Calculated properties

DFT (PBEsol) predicts that cubic InLi(110) surface in No. 221 (18.9 Å thin film) has a work function φ of 3.57 eV.
HSE06 hybrid DFT gives the (10-10) surface of 2H-SiC in P63mc (13.3 Å film, hydrogen-capped) a computed direct gap Eg,dir of 3.997 eV. In experiments on bulk SiC (cubic, F-43m), the smallest direct gap is 6.0 eV (300 K).
DFT (PBEsol) gives orthorhombic Ga2InAs3(100) surface in No. 44 (4.1 Å thin film) a CBM depth below vacuum of 3.67 eV.
AM05 gives a neutral O interstitial in ScAlN2 in P3m1 (36-atom cell) a computed maximum gap around the Fermi energy of 2.942 eV and a computed energy separation between the highest filled and lowest empty states of 2.942 eV.
DFT (PBEsol) predicts that the (010) surface of HfSiO4 in Cmmm (16.3 Å film) has a CBM depth below vacuum of 5.72 eV.
PBE+D3(BJ) predicts that a Bi-for-Sn substitution (BiSn) in hexagonal MoSnS4 in No. 187 (1 in every 4 substituted) has a lattice parameter along the a axis of 3.382 Å, a c-axis length of 11.91 Å, a mean dopant-site bond length (CN = 6) of 2.656 Å and a change in cell volume per atom of 1.301 %.
RPBE predicts that an ultrathin sheet of ordered MoSe1.5Te0.5 has a CBM depth below vacuum of 3.72 eV.
r2SCAN+rVV10 gives a sheet of PbSnO2 in P4mm (3 layers) (remark: doubtful) a CBM depth below vacuum of 5.64 eV.